Calculated properties

compound  symmetry  system  theory  remark  result
ZrNi2Al5  I4/mmm  (101) surface, ending in half a plane of Al over Al and Ni  r2SCAN  -  tensile surface stress averaged over directions 1.7 N/m
BaHfSi3O9  P-6c2, hexagonal  (0001) slab, outermost layer a half layer of BaHf, subsurface 3 O, from the bulk band edges  HSE06  -  electron affinity -2.01 eV
LuAgAu3  I4/m  random alloy  r2SCAN  -  volume 18.6 Å³ per atom
KNaEuNbO5  P4/nmm, tetragonal  (101) slab, outermost layer a half layer of Na, subsurface 2 O, from the bulk band edges  HSE06  -  ionization potential 5.48 eV
ZrSeS2  P2_1/m, monoclinic  (102) slab, outermost layer a half layer of S, subsurface Se, a half layer of S and Zr, from the bulk band edges  r2SCAN+rVV10  -  electron affinity 4.68 eV
ordered CdSe0.25S0.75  Pmn2_1, orthorhombic  iron substituting for cadmium (Fe_Cd), site 4b at 0.24 0.66 0.98  r2SCAN+rVV10 with HSE06 band edges  -  unpaired electrons (charge +1) 5; unpaired electrons (charge 0) 4
orthorhombic PdS2  Pbca  interstitial H  r2SCAN+rVV10 with HSE06 band edges  -  transition level above valence band (+1/-1) 0.42 eV; transition level below conduction band (+1/-1) 0.43 eV
Fe2PdBr6Cl2  P-3  -  r2SCAN+U+rVV10  -  energy of formation -0.60 eV per atom
ordered In0.875Al0.125As  F-43m, cubic  vacant aluminum site (Va_Al), in the growth that favours it most  r2SCAN+rVV10 with HSE06 band edges  further charges may be stable  formation energy with Fermi level at valence band top (charge +1) 2.16 eV; formation energy with Fermi level at valence band top (charge 0) 2.78 eV; formation energy with Fermi level at valence band top (charge -1) 3.51 eV; formation energy with Fermi level at valence band top (charge -3) 4.23 eV
Zn2AlO2N  Cmc2_1, orthorhombic  cobalt substituting for zinc (Co_Zn), in equilibrium with the phases into which the crystal would decompose  r2SCAN with HSE06 band edges  further charges may be stable  formation energy with Fermi level at valence band top (charge +2) 0.35 eV; formation energy with Fermi level at valence band top (charge +1) 0.48 eV; formation energy with Fermi level at valence band top (charge 0) 1.76 eV; formation energy with Fermi level at valence band top (charge -1) 6.00 eV
NaCl-type lanthanum bismuthide  -  (111) slab, outermost layer a half layer of Bi, subsurface La  r2SCAN+rVV10  -  surface energy 1.37 J/m²
Bi2Sn2Te2S3  P-3m1, trigonal  -  r2SCAN+rVV10  -  layer electron affinity 4.50 eV; layer thickness between outermost nuclei 13.64 Å; layer strain when freed 0.0 %; layer spacing in the crystal 16.81 Å; shortest contact between layers 3.99 Å